a-Si3N4 with an areal density of 4.3 per nm² for NH2 and 4.3 per nm² for NH, reaction N-H* + HfCl4 → N-HfCl3* + HCl at a full inhibitor layer of butylamine (bound by BuNH2 → C4H11N*; 1.7 per nm²), less one molecule per cell,, simulation cell cross-section 1.16 nm² / r2SCAN+rVV10 (remark: not checked against measurements; its edge-sharing tetrahedra may be unusually reactive; one patch of a glass that a learned potential made; the slab has a lower form) / overall reaction energy, separated reactants to separated products: -0.95 eV
clean W(110) surface, (diisopropylamino)silane adsorbed, simulation cell cross-section 1.13 nm² / r2SCAN+rVV10 / change in the surface-normal dipole moment per cell on adsorption, positive if its positive end is on the vacuum side: 0.53 e Å / ΔΦ: -0.85 eV / ΔZPE for adsorption: -0.04 eV / entropy of adsorption in the harmonic approximation at 250 °C and 1 bar: -209 J/(mol K)
body-centered cubic molybdenum, F_i defect, most stable configuration on the diffusion path / RPBE (remark: the same calculation in PBEsol missed its lab check) / relaxation volume ΔV_rel: 12.7 Å3
amorphous In-Ga-Zn-O (In:Ga:Zn = 2:3:1), O atom (bonded to 1 In, 2 Ga and 1 Zn; 3.96 Å from the defect) at an O vacancy holding two H (charge +2; as one H on metal and a hydroxyl; the missing O was bonded to 2 In, 1 Ga and 1 Zn; nearest metals Ga at 1.8 Å, In at 2.2 Å, Zn at 2.5 Å, In at 2.5 Å and In at 3.6 Å) / HSE06 on r2SCAN geometries (remark: such values missed their lab check; a learned potential made the glass) / electric quadrupole coupling constant C_Q of the O-17 nucleus: 3.27 MHz